Simulation summary

With EAM (force field), we obtain for Pt3Cu2 (space group R-3m) (at 8 GPa) a lowest ω_opt(Γ) (< 0 if imaginary) of 42.77 1/cm.
With DFT-PBEsol, we obtain for Hf₂Al (space group P6₃/mmc) (remark: without LO-TO splitting) an ω_max(Γ) of 306 1/cm.
With DFT-PBEsol, we obtain for LuMnNiGe2 (space group I-4m2) an electronic density of states near the Fermi level (within about 0.4 eV) of 0.803 states/eV per atom, a spin polarization ratio near the Fermi energy of -14.25 %, a frequency of the highest optical mode at Γ in the computed cell of 314.7 1/cm, a highest spin magnetic moment among all atomic sites of 1.681 μ_B and a mixing energy relative to LuMn₂Ge₂ and LuNi₂Ge₂ in the I4/mmm structure of 50.94 meV/atom.
Calculations on FeAu₅ (space group Cmmm) (in the PdAu₅ lattice) with PBEsol+DMFT yield a theoretical bandgap energy of 0.00 eV.
Calculations on CsAgAsCl₆ (space group C2) (-0.5% strain applied along the [001] axis) with DFT-PBEsol yield a lowest ω_opt(Γ) (< 0 if imaginary) of 24.97 1/cm.
Calculations on MgZnNa2F6 (space group Fm-3m) with DFT-PBEsol yield an atomic volume of 12.3 A^3/atom.
With DFT-r2SCAN, we obtain for Y₂Co₄SiGeAs₂ (space group Amm2) a theoretical bandgap energy of 0.00 eV.
Calculations on MgTi2O4 (space group Fd-3m) (+1% biaxial strain in the (110) plane) with DFT-r2SCAN yield an electronic density of states near the Fermi level (within about 0.4 eV) of 0.601 states/eV per atom, an E_strain of 1.803 meV/atom and an average of the two in-plane principal stresses (tension taken as positive) of 2.662 GPa.
Calculations on CdGdPtGe₂ (space group I4̄m2) with DFT-HSE06 yield an atomic volume of 19.6 A^3/atom.
Calculations on Mo₂AlRh (space group Cmmm) with DFT-PBEsol (remark: without LO-TO splitting) yield an ω_max(Γ) of 358 1/cm.
Calculations on V3Rh2Pt (space group P4/mmm) with DFT-r2SCAN yield a unit cell dimension a of 2.705 angstrom, a unit-cell parameter c of 11.15 angstrom, a crystallographic density Dx of 11.27 g/cm³ and a mean nearest-neighbour (NN) spacing of 2.651 angstrom.
With DFT-PBEsol, we obtain for Li₂Mg₂InGaO₆ (space group C2) a longitudinal acoustic velocity (polycrystalline average) of 7.271 km s⁻¹, a transverse acoustic velocity vT in polycrystalline form of 4.328 km s⁻¹ and a Debye temperature from elastic wave velocities of 672.2 K.
Calculations on Sr4PbTe4Se (space group Cm) with DFT-PBEsol yield a formation energy from the elements of -1.51 eV per atom.
Calculations on InGa₅Sb₆ (space group R3) (biaxially strained by -1% in the (0001) plane) with DFT-r2SCAN yield a lowest ω_opt(Γ) (< 0 if imaginary) of 39.24 1/cm.
Calculations on HfAuIn (space group F4̄3m) with DFT-r2SCAN yield a unit cell dimension a of 6.430 angstrom, a crystallographic density Dx of 12.25 g/cm³ and a mean nearest-neighbour (NN) spacing of 2.784 angstrom.
With DFT-HSE06, we obtain for La₃SnO (space group Pm3̄m) (biaxially strained by +0.8% in the (001) plane) a theoretical bandgap energy of 0.00 eV.